DFT results

- low-density amorphous InGaZnO4 (5.24 g/cm³), O atom (bonded to 2 In and 2 Zn; 3.48 Å from the defect) at an O vacancy holding one H (charge +1; as H on metal; the missing O was bonded to 1 In, 2 Ga and 1 Zn; nearest metals Ga at 2.0 Å, Ga at 2.0 Å, Zn at 2.1 Å, In at 2.4 Å and Zn at 3.7 Å): DFT-r2SCAN (remark: such values missed their lab check; a learned potential made the glass; the structure isn't a minimum in HSE06) quadrupole coupling C_Q of ¹⁷O -3.61 MHz, field-gradient asymmetry η 0.69